niobium monosulfide (NbS) in P-6m2
functional: r2SCAN + SOC
remark: not checked against measurements
λ<sub>e</sub>-ph: 0.608
λ<sub>tr</sub> (∥ a): 0.682
transport electron-phonon coupling constant λ<sub>tr</sub> along c: 0.641
logarithmic mean phonon energy, ω<sub>log</sub>: 23.5 meV